Calculated properties

A Nb_Si center in Si₂CN₄ (silicon carbodiimide nitride) (Aea2) was studied in r2SCAN (remark: the spin is unsure), where its Nb local moment for q = -2 (PAW sphere) equals 0.69 μB.